Nb₃O [R3̄c], (0001)-oriented surface / r2SCAN (remark: on (0001), next to Nb) / DFT-r2SCAN reaction barrier for CH₄ dissociation starting from the free molecule and clean surface: 0.237 eV / ETS(CH₄ dissociation, r²SCAN): 0.24 eV / r2SCAN dissociative adsorption energy of CH₄ (adjacent fragments): -1.43 eV